DFT results

BaLa₂PtTe₅ (space group P4/mbm) | r2SCAN+rVV10 | basal-plane hole effective mass: 0.99 mₑ | hole mass parallel to the c-axis: 6.0 mₑ
C₃₈H₃₄Br₂P₂Pd (space group P1̄) | r2SCAN+rVV10 | hole effective mass along a direction 25° from [11̄1̄]: 31 mₑ | hole effective mass along a direction 19° from [11̄1]: 34 mₑ
La₁₀Se₁₉ (space group P4₂/n) | r2SCAN+rVV10 | basal-plane hole effective mass: 0.44 mₑ
RbAlCrF₆ (space group Imma) | r2SCAN+U | hole effective mass along a: 48 mₑ
Ca₂Ti₂O₅Se₂ (space group C2/m) | DFT-r2SCAN | b-axis hole effective mass: 1.2 mₑ | hole effective mass along a: 1.3 mₑ
magnetoplumbite-type CaAl₁₂O₁₉ | DFT-r2SCAN | basal-plane hole effective mass: 1.2 mₑ
Hf₃N₄ (space group Pnma) | DFT-r2SCAN | hole effective mass along a: 0.46 mₑ | b-axis hole effective mass: 0.77 mₑ | hole mass parallel to the c-axis: 1.5 mₑ
C₂₆H₂₄N₂O₁₀S₂Zn (space group P1̄) | r2SCAN+rVV10 | mh* (19° from c*): 3.5 mₑ | hole effective mass at 19° from the b axis: 7.6 mₑ
RbAgTeCl6 (space group P312) | r2SCAN+rVV10 | basal-plane hole effective mass: 13 mₑ | hole mass parallel to the c-axis: 23 mₑ
C₁₀H₆Cl₂N₂O₂ (space group P2₁/c) | r2SCAN+rVV10 | b-axis hole effective mass: 1.2 mₑ | hole effective mass along a: 5.7 mₑ
NaLiMoCl6 (space group P-31c) | r2SCAN+U | basal-plane hole effective mass: 2.6 mₑ | hole mass parallel to the c-axis: 3.2 mₑ
NaCa₂PuTe₄ (space group P2/m) | r2SCAN+rVV10 | b-axis hole effective mass: 0.29 mₑ | hole effective mass at 7° from the a axis: 0.70 mₑ | mh* (7° from c*): 1.2 mₑ
Li2BeB2O5 (space group C2/c) | DFT-r2SCAN | mh* (16° from c*): 2.9 mₑ | hole effective mass at 16° from the a axis: 9.3 mₑ | b-axis hole effective mass: 10 mₑ
farringtonite-type Co₃(PO₄)₂ | r2SCAN+U | m* of holes at 23° from the normal to (100): 5.6 mₑ | b-axis hole effective mass: 6.0 mₑ
CsMnPO₃F₃ (space group C222₁) | r2SCAN+U | hole mass parallel to the c-axis: 32 mₑ | b-axis hole effective mass: 35 mₑ
heterogenite (CoO₂H) (space group R3̄m) | r2SCAN+U | basal-plane hole effective mass: 3.0 mₑ | hole mass parallel to the c-axis: 2.7 mₑ
LiCa₂AtO₆ (space group R3̄) | DFT-r2SCAN | basal-plane hole effective mass: 3.2 mₑ | hole mass parallel to the c-axis: 4.3 mₑ
MnSnGe2Br8 (space group P-1) | r2SCAN+U+rVV10 | effective mass of holes at 4° to the c-axis: 0.59 mₑ | effective hole mass at 13 degrees from the direction perpendicular to the a–c plane: 1.0 mₑ | hole effective mass at 13° from the a axis: 2.8 mₑ
ZnAl₂GeN₄ (space group I4̄2m) | DFT-r2SCAN | basal-plane hole effective mass: 1.1 mₑ | hole mass parallel to the c-axis: 1.6 mₑ
K₄NiP₂S₈ (space group P1̄) | r2SCAN+rVV10 | hole effective mass at 6° from the b axis: 7.2 mₑ | m* of holes at 6° from the normal to (100): 12 mₑ | effective mass of holes at 3° to the c-axis: 22 mₑ
Cs₂KYBr₆ (space group P2₁/c) | r2SCAN+rVV10 | mh* (4° from c*): 8.6 mₑ | b-axis hole effective mass: 12 mₑ | hole effective mass at 4° from the a axis: 15 mₑ
BaF₄ (space group R3̄m) | DFT-r2SCAN | basal-plane hole effective mass: 25 mₑ | hole mass parallel to the c-axis: 0.37 mₑ
Cu2U3S7 (space group P63) | DFT-r2SCAN | basal-plane hole effective mass: 2.7 mₑ | hole mass parallel to the c-axis: 2.4 mₑ
AlNb(PO4)2(SO4) (space group Cc) | DFT-r2SCAN | hole mass parallel to the c-axis: 2.4 mₑ | b-axis hole effective mass: 3.1 mₑ